HISS run on lithium copper oxide Li5CuO4, slab model of the (100) surface, about 10 Å thick (on the ordered crystal's own axes) finished: calculated band gap = 3.33 eV
PBEsol+DMFT run on Mn7FeB8 [Cm] finished: largest lasting magnetic moment of any d shell in the paramagnetic regime = 1.222 μB, largest instantaneous d-shell magnetic moment = 2.196 μB
r²SCAN run on intermetallic Au8Zn2Sn [C2/m] finished: length of lattice vector a = 14.87 angstrom, unit cell dimension b = 4.013 angstrom, lattice constant c = 6.727 angstrom, ρ_calc = 15.65 g/cm^3, average nearest-neighbor distance ⟨dNN⟩ = 2.704 angstrom, interaxial angle β in the conventional cell = 105.3 °
GGA-PBEsol run on Ru3Co2RhAl6 [Cmmm] (remark: doubtful: it relaxed to a cell whose proportions differ from the given one's by over 8%) finished: DOS near EF (about ±0.4 eV) = 0.566 states/eV per atom, arithmetic mean of the Voigt and Reuss shear moduli = 117.9 GPa, VRH Young's modulus = 297.2 GPa, largest normal-mode wavenumber at the simulation cell's Brillouin-zone center = 388.8 cm^-1, ΔH_mix relative to RuCoAl2 (P4/mmm) and RuRhAl2 (P4/mmm) = 7.798 meV/atom, isotropic Poisson ratio (VRH) = 0.261